DFT-PBE run on HfTiO4 (C2/m), (001) surface, 19.5 Å film finished: electron affinity χ = 5.35 eV
BLYP+D3 run on GaAlSb2 (P3m1), (11-20) surface, 4.4 Å film finished: surface energy γ = 0.53 J/m^2